Computed values

- Mg1 Pb2 S2 Sn1 Te2 (P2/m): r2SCAN (remark: doubtful: the cell and its end members may not have kept one structure) energy of mixing ΔE_mix (reference states: MgPb2SnTe4 and MgPb2SnS4, both in space group P2/m) 88.91 meV atom⁻¹
- Mg1 Pb2 S3 Sn1 Te1 (Pm): optB86b-vdW (remark: doubtful: it includes the strain energy of another functional's geometry) energy of mixing ΔE_mix (reference states: MgPb2SnTe4 and MgPb2SnS4, both in space group P2/m) 31.14 meV atom⁻¹